{"compound": "AsCa₄ClS₂", "space_group": "I4/mmm, #139", "method": "DFT-LDA", "stiffness matrix element C44 [GPa]": 30.19, "VRH Poisson's ratio": 0.217, "v_L (polycrystal) [km s⁻¹]": 5.962, "transverse sound velocity v_t of the polycrystalline aggregate [km s⁻¹]": 3.584, "Debye temperature Θ_D from the average sound velocity [K]": 415.2}